Computed values

1. Nb-Au compound NbAu3 (P4/mmm, No. 123), point defect Ag(Au) (next to 8 Au and 4 Nb), 1/24 substitution: PBEsol density of states within about 0.4 eV of the Fermi energy 0.540 states/eV per atom
2. Cu3Sn (P63/mmc), Mn substituting for Cu, 16.7% Mn: LDA+SOC density of states within about 0.4 eV of the Fermi energy 0.470 states/eV per atom, net spin magnetization integrated over the cell 3.459 μ_B, largest atomic spin magnetic moment 3.186 μ_B, maximum absolute m_orb over all atomic sites 0.024 μ_B
3. VNiP (P-62m), neutral V vacancy, 27-atom cell: LDA density of states within about 0.4 eV of the Fermi energy 0.863 states/eV per atom
4. lanthanum iridium platinum phosphide La2Ir2Pt2P3 (I-4m2, No. 119), point defect V(La)^{0}, periodic cell with 36 atoms: PBEsol (remark: doubtful: it relaxed to a cell whose proportions differ from the given one's by over 8%) density of states within about 0.4 eV of the Fermi energy 0.314 states/eV per atom
5. Sc6SiSe3S2 (C2/m, No. 12), point defect Ti(Sc) (site 2 of 2), 1/18 substitution: r2SCAN density of states within about 0.4 eV of the Fermi energy 0.458 states/eV per atom
6. zirconium niobium antimonide ZrNbSb (Pnma, No. 62), point defect V(Zr)^{0}, periodic cell with 24 atoms: SOGGA11 density of states within about 0.4 eV of the Fermi energy 0.489 states/eV per atom
7. hexagonal C40 TiSi2: r2SCAN density of states within about 0.4 eV of the Fermi energy 0.393 states/eV per atom
8. Ca-Sc-Al-Zn compound Ca2Sc2AlZn7 (P21, No. 4), pair in the middle configuration: HSE06 (remark: doubtful: the average over energy may be far from the value at the Fermi level itself, and can even change the other way) density of states within about 0.4 eV of the Fermi energy 0.391 states/eV per atom